Calculated properties

compound	case	functional	remark	result
(1̄11)-oriented monoclinic HfO₂ after surface hydroxylation (2.3 × 10¹⁴ terminal and 2.3 × 10¹⁴ bridging OH groups/cm²)	C atom (bonded to 3 H and C) of intact adsorbed RuCpEt(CO)2, θ = 0.76 nm⁻²	r2SCAN on r2SCAN+rVV10 geometries	-	Bader charge of C (ground state) 0.01 e; Bader charge of C (with the core hole, counting its charge) -1.09 e; adsorbate's gain of Bader electrons with the core hole (which overstates the charge transfer) 0.09
Hf₀.₅Zr₀.₅O₂:(Al,P) in the polar Pca2₁ phase, on 6.25% and 6.25% of cation sites respectively	stress-free, Hf₁₄Zr₁₄Al₂P₂O₆₄ SQS supercell, one configuration	DFT-PBEsol	not checked against measurements; uncertain, as one strain is very soft	Hill bulk modulus 182 GPa; Hill shear modulus 83 GPa